Calculations on an O atom (neighbours Zn at 2.03 Å (which has 5 O), In at 2.11 Å (5 O), In at 2.19 Å (6 O), Zn at 2.21 Å (5 O)) in amorphous InGaZnO4 (cooled at 3 K/ps) (defect-free, quenched sample 5) with r2SCAN ΔSCF (remark: not checked against measurements; a learned potential made the glass) yield an O 1s core-level binding energy shift relative to the O average in the defect-free film of -0.82 eV.